Simulation summary

Within r2SCAN+rVV10, a ferroelectric Pca2_1 Hf₀.₅Zr₀.₅O₂(001) film sandwiched between Ti-terminated TiN(111) electrodes under short-circuit conditions (8 cation planes thick, ordered alloy, rock-salt TiN strained to fit the film, abrupt single-domain model, polarization counted from cubic fluorite, with 1/2 F added for each outermost cation at its top interface, polarized away from the top interface, at the interface that the polarization points toward) (remark: not checked against measurements; the film reconstructed here) is found to have an areal density of contacts from the film's Zr to the electrode's Ti of 13.9 per nm², a shortest length of contacts from the film's Zr to the electrode's Ti of 2.87 Å and a mean length of contacts from the film's Zr to the electrode's Ti of 3.37 Å. a shorted capacitor of polar (Pca21) Hf0.5Zr0.5O2 (001) on Ti-ended TiN(111) and under W(110) (8 cation planes thick, ordered alloy, rock-salt TiN and bcc W strained to fit the film, abrupt single-domain model, polarization counted from cubic fluorite, polarized away from the top interface, at the interface that the polarization points toward) was studied in r2SCAN+rVV10 (remark: not checked against measurements; the film became distorted at an interface; the film reconstructed here), where its areal density of contacts from the film's Zr to the electrode's Ti equals 13.9 per nm², its shortest length of contacts from the film's Zr to the electrode's Ti equals 2.89 Å and its mean length of contacts from the film's Zr to the electrode's Ti equals 3.37 Å.